Computed values

* dissociation of adsorbed MoF$_{6}$ into adsorbed MoF$_{5}$ and F on H-precovered Mo(110) (5.3 H atoms per nm²), in-plane cell area 1.12 nm²: harmonic transition-state theory on optB88-vdW//rev-vdW-DF2 (remark: the same calculation in rev-vdW-DF2 missed its lab check on clean surfaces' barriers; any barrier to entering the layer is left out; DFT didn't follow the whole path; the saddle is mainly another motion than the bond's breaking; may be too fast, as any rise to the separated fragments isn't counted; further bonds break past the saddle) base-10 logarithm of the reaction probability per incident gas molecule at 300 °C, if not blocked by the layer 0.0
* reaction Ru(C2H5)Cp(CO)2* → Ru(C2H5)Cp(CO)* + CO* on Ru(0001) precovered with 3.8 NH per nm², in-plane cell area 1.59 nm²: harmonic transition-state theory on RPBE//rev-vdW-DF2 (remark: may be too fast, as any rise to the separated fragments isn't counted) base-10 logarithm of the reaction probability per incident gas molecule at 300 °C, if not blocked by the layer -12.0
* cleavage reaction N$_{2}$H$_{4}$(a) → 2 NH$_{2}$(a) on the CH$_{2}$CHCH$_{2}$-covered Rh(111) facet (3.0 CH$_{2}$CHCH$_{2}$ per square nanometre), in-plane cell area 1.01 nm²: harmonic transition-state theory on rev-vdW-DF2 (remark: this method missed its lab check on clean surfaces' barriers; any barrier to entering the layer is left out) base-10 logarithm of the reaction probability per incident gas molecule at 300 °C, if not blocked by the layer 0.0
* dissociation of adsorbed H$_{2}$ into 2 H adatoms on Ir(111) at an acetylacetonate coverage of 3.1 nm⁻², 1.61 nm² cell, acac: acetylacetonate: harmonic transition-state theory on RPBE//rev-vdW-DF2 (remark: the layer has a lower arrangement that the search missed; the search may have missed a lower arrangement of the layer; no saddle, as the path falls straight to the products) base-10 logarithm of the reaction probability per incident gas molecule at 300 °C, if not blocked by the layer -4.4